According to DD-r2SCANH, SrO₂ (Cmcm, no. 63) (at the lattice parameters of CaO₂) has a computed smallest direct gap of 6.841 eV.
At the GW (G0W0@HSE06) level, RbNaCdS₂ (I4̄m2, no. 119) shows a computed smallest direct gap of 3.257 eV.
According to DFT-HSE06, SrCuYSe3 (P21/m) has a computed smallest direct gap of 1.546 eV.
According to DSH+SOC, AuAsO₄ (C2/c, no. 15) (at the lattice parameters of AuPO₄) has a computed smallest direct gap of 5.488 eV.
At the HSE06+D3(BJ) level, SbI₃Br₂Cl₆ (P1̄, no. 2) (at p = 1.5 GPa) shows a computed smallest direct gap of 2.091 eV.
According to DFT-PBEsol, MgHg2S3 (Cc) (+3.6% uniaxial strain along [010]) has a computed smallest direct gap of 0.519 eV.
According to DFT-HSE06, MgTe₂ (Pnnm, no. 58) has a computed smallest direct gap of 1.506 eV.
According to GLLB-SC, BiSbS3 (P21/m) has a computed smallest direct gap of 1.992 eV.
According to DFT (LDA), Sr₂Y₂LiAgSe₆ (Amm2, no. 38) has a computed smallest direct gap of 1.586 eV.
At the DD-RSH-CAM level, Na₂HfCl₄Br₂ (I4/m, no. 87) shows a computed smallest direct gap of 6.722 eV.
At the mBJ level, MnRe₃Ga₄Si₄ (I4mm, no. 107) shows a computed smallest direct gap of 0.596 eV.
At the DFT (LDA) level, NaGeP (R3m, no. 160) shows a computed smallest direct gap of 1.557 eV.